First-principles data

α-cristobalite SiO2(101) with 4.9 single silanols per nm², N atom (in C4H12NO3Si; bonded to 2 C and Si; accepting an H bond from O) of the adsorbed product of the step O-SiMe2(NMe2)* + O3 → O-SiMe(NMe2)(OOOMe)* (earlier: SiMe2(NMe2)2 binds at O-H and loses NMe2 as HNMe2), coverage 0.61 per nm² / r2SCAN+rVV10 (remark: the product may have lower forms) / bond length N-C 1.47 Å / bond length N-Si 1.74 Å / hydrogen-bond length from H to its acceptor (accepted from O) 1.63 Å / height above the adsorbate-free surface's top heavy atom 1.7 Å
polar orthorhombic (Pca21) ZrO2 with Sr on 6.25% of the cation sites and compensating vacancies on 3.12% of the O sites, 0% biaxial strain relative to the polar phase's (001) plane, lowest-energy orientation for this phase, one Zr30Sr2O62 SQS cell / r2SCAN (remark: not checked against measurements) / shortest edge of the pseudocubic cell 5.079 Å / middle edge of the pseudocubic cell 5.149 Å / longest edge of the pseudocubic cell 5.310 Å